Within r2SCAN+rVV10, monoclinic RhSnS4 (rhodium tin sulfide) in P2/m is found to have a net magnetic moment of the monolayer of 0.73 μB per formula unit, a vertical distance between the top and bottom atoms of a layer of 2.83 Å, a layer-to-layer distance in the crystal of 5.28 Å and a minimum interlayer atom–atom distance of 2.86 Å.

Within r2SCAN+rVV10, rhombohedral intermetallic BaCaPdGa in R3m is found to have a net magnetic moment of the monolayer of 0.60 μB per formula unit, a vertical distance between the top and bottom atoms of a layer of 3.80 Å, a relaxation strain of the exfoliated layer of 0.9 %, a layer-to-layer distance in the crystal of 7.73 Å and a minimum interlayer atom–atom distance of 4.55 Å.

triclinic C10H16CaCuO10 in P-1 was studied in r2SCAN+rVV10, where its net magnetic moment of the monolayer equals 1 μB per formula unit, its vertical distance between the top and bottom atoms of a layer equals 8.97 Å, its layer-to-layer distance in the crystal equals 7.87 Å and its minimum interlayer atom–atom distance equals 2.02 Å.

MnCr2Se6 in C2/m was studied in r2SCAN+rVV10, where its net magnetic moment of the monolayer equals 7.66 μB per formula unit, its vertical distance between the top and bottom atoms of a layer equals 3.12 Å, its layer-to-layer distance in the crystal equals 5.68 Å and its minimum interlayer atom–atom distance equals 3.48 Å.

Within r2SCAN+rVV10, Cr2TaTe6 in C2/m is found to have a net magnetic moment of the monolayer of 5.58 μB per formula unit, a vertical distance between the top and bottom atoms of a layer of 3.51 Å, a layer-to-layer distance in the crystal of 6.75 Å and a minimum interlayer atom–atom distance of 3.93 Å.

monoclinic Pu3Br7F in Cm was studied in r2SCAN+rVV10, where its net magnetic moment of the monolayer equals 16 μB per formula unit, its vertical distance between the top and bottom atoms of a layer equals 3.29 Å, its layer-to-layer distance in the crystal equals 6.27 Å and its minimum interlayer atom–atom distance equals 3.82 Å.

monoclinic CuB2C8N8 in C2/m was studied in r2SCAN+rVV10, where its net magnetic moment of the monolayer equals 1 μB per formula unit, its vertical distance between the top and bottom atoms of a layer equals 9.83 Å, its layer-to-layer distance in the crystal equals 5.88 Å and its minimum interlayer atom–atom distance equals 2.97 Å.

Within r2SCAN+U+rVV10, monoclinic FePdBr6 (iron palladium bromide) in C2/m is found to have a net magnetic moment of the monolayer of 4 μB per formula unit, a vertical distance between the top and bottom atoms of a layer of 3.48 Å, a layer-to-layer distance in the crystal of 5.49 Å and a minimum interlayer atom–atom distance of 3.74 Å.

Within r2SCAN+rVV10, rhombohedral MnGeTe3 in R-3 is found to have a net magnetic moment of the monolayer of 4 μB per formula unit, a vertical distance between the top and bottom atoms of a layer of 3.59 Å, a relaxation strain of the exfoliated layer of -0.6 %, a layer-to-layer distance in the crystal of 6.85 Å and a minimum interlayer atom–atom distance of 3.96 Å.

Pt3RhSe8 in R-3m was studied in r2SCAN+rVV10, where its net magnetic moment of the monolayer equals 0.83 μB per formula unit, its vertical distance between the top and bottom atoms of a layer equals 2.71 Å, its relaxation strain of the exfoliated layer equals -1.4 %, its layer-to-layer distance in the crystal equals 5.54 Å and its minimum interlayer atom–atom distance equals 3.60 Å.

rhombohedral Mn3IrTe8 (manganese iridium telluride) in R-3m was studied in r2SCAN+rVV10, where its net magnetic moment of the monolayer equals 8.85 μB per formula unit, its vertical distance between the top and bottom atoms of a layer equals 3.14 Å, its relaxation strain of the exfoliated layer equals -1.8 %, its layer-to-layer distance in the crystal equals 6.24 Å and its minimum interlayer atom–atom distance equals 3.88 Å.

Within r2SCAN+rVV10, monoclinic Cr2TaSe6 (chromium tantalum selenide) in C2/m is found to have a net magnetic moment of the monolayer of 5.43 μB per formula unit, a vertical distance between the top and bottom atoms of a layer of 3.18 Å, a layer-to-layer distance in the crystal of 6.18 Å and a minimum interlayer atom–atom distance of 3.64 Å.

Within r2SCAN+U+rVV10, monoclinic FeCl2 (iron chloride) in C2/m is found to have a net magnetic moment of the monolayer of 4 μB per formula unit, a vertical distance between the top and bottom atoms of a layer of 2.77 Å, a relaxation strain of the exfoliated layer of 0.0 %, a layer-to-layer distance in the crystal of 5.82 Å and a minimum interlayer atom–atom distance of 3.68 Å.

trigonal PdS2O6F2 in P-3 was studied in r2SCAN+rVV10, where its net magnetic moment of the monolayer equals 2 μB per formula unit, its vertical distance between the top and bottom atoms of a layer equals 6.42 Å, its relaxation strain of the exfoliated layer equals -0.3 %, its layer-to-layer distance in the crystal equals 6.91 Å and its minimum interlayer atom–atom distance equals 2.92 Å.

Within r2SCAN+rVV10, PtRhS4 in C2/m is found to have a net magnetic moment of the monolayer of 1 μB per formula unit, a vertical distance between the top and bottom atoms of a layer of 2.52 Å, a relaxation strain of the exfoliated layer of -1.3 %, a layer-to-layer distance in the crystal of 4.77 Å and a minimum interlayer atom–atom distance of 3.10 Å.

tetragonal SrEuH2I2 in P4mm was studied in r2SCAN+rVV10, where its net magnetic moment of the monolayer equals 7 μB per formula unit, its vertical distance between the top and bottom atoms of a layer equals 5.76 Å, its relaxation strain of the exfoliated layer equals -1.4 %, its layer-to-layer distance in the crystal equals 8.38 Å and its minimum interlayer atom–atom distance equals 4.14 Å.

monoclinic MnGeSe3 in P2_1/m was studied in r2SCAN+rVV10, where its net magnetic moment of the monolayer equals 3.3 μB per formula unit, its vertical distance between the top and bottom atoms of a layer equals 6.20 Å, its layer-to-layer distance in the crystal equals 9.21 Å and its minimum interlayer atom–atom distance equals 3.74 Å.

V3OI7 in P3m1 was studied in r2SCAN+U+rVV10, where its net magnetic moment of the monolayer equals 6 μB per formula unit, its vertical distance between the top and bottom atoms of a layer equals 3.36 Å, its relaxation strain of the exfoliated layer equals 0.0 %, its layer-to-layer distance in the crystal equals 6.77 Å and its minimum interlayer atom–atom distance equals 4.06 Å.

Within r2SCAN+rVV10, monoclinic MnSnTe4 (manganese tin telluride) in P2/m is found to have a net magnetic moment of the monolayer of 2.86 μB per formula unit, a vertical distance between the top and bottom atoms of a layer of 3.39 Å, a layer-to-layer distance in the crystal of 6.29 Å and a minimum interlayer atom–atom distance of 3.63 Å.

Within r2SCAN+rVV10, monoclinic CaCe2Br6 (calcium cerium bromide) in C2/m is found to have a net magnetic moment of the monolayer of 4 μB per formula unit, a vertical distance between the top and bottom atoms of a layer of 4.11 Å, a layer-to-layer distance in the crystal of 6.64 Å and a minimum interlayer atom–atom distance of 3.83 Å.

Within r2SCAN+rVV10, monoclinic YbYCl6 (ytterbium yttrium chloride) in C2 is found to have a net magnetic moment of the monolayer of 1 μB per formula unit, a vertical distance between the top and bottom atoms of a layer of 2.91 Å, a layer-to-layer distance in the crystal of 5.86 Å and a minimum interlayer atom–atom distance of 3.67 Å.

trigonal Mn2Se3S in P-3m1 was studied in r2SCAN+rVV10, where its net magnetic moment of the monolayer equals 6 μB per formula unit, its vertical distance between the top and bottom atoms of a layer equals 2.87 Å, its relaxation strain of the exfoliated layer equals -0.9 %, its layer-to-layer distance in the crystal equals 5.67 Å and its minimum interlayer atom–atom distance equals 3.47 Å.

monoclinic C8H12CuN4O6V2 in P2_1/c was studied in r2SCAN+rVV10, where its net magnetic moment of the monolayer equals 1 μB per formula unit, its vertical distance between the top and bottom atoms of a layer equals 8.50 Å, its layer-to-layer distance in the crystal equals 7.12 Å and its minimum interlayer atom–atom distance equals 2.34 Å.

Within r2SCAN+rVV10, NpBr4 in C2/m is found to have a net magnetic moment of the monolayer of 3 μB per formula unit, a vertical distance between the top and bottom atoms of a layer of 4.83 Å, a layer-to-layer distance in the crystal of 6.86 Å and a minimum interlayer atom–atom distance of 3.79 Å.